{"formula": "trigonal HfPd2O6", "sg": "P-31m", "xc": "MACE-MPA-0+D3(BJ) (machine-learned potential)", "elastic modulus C44 [GPa]": 109.9, "Poisson's ratio (Voigt–Reuss–Hill average)": 0.331, "aggregate compressional wave velocity VP [km/s]": 6.212, "aggregate shear-wave velocity VS [km/s]": 3.123, "Debye temperature ΘD from the average sound velocity [K]": 463.6}
{"formula": "rock-salt lutetium monobismuthide", "sg": "Fm-3m", "case": "-1% uniaxial strain along [001]", "xc": "WC", "density of electronic states g(E) within roughly 0.2 eV on either side of the Fermi level [states/eV per atom]": 0.152, "Fermi velocity averaged over the Fermi surface [10⁵ m/s]": 7.640, "E_strain [meV atom⁻¹]": 1.471, "applied uniaxial stress (σ > 0 for tension) [GPa]": -1.579}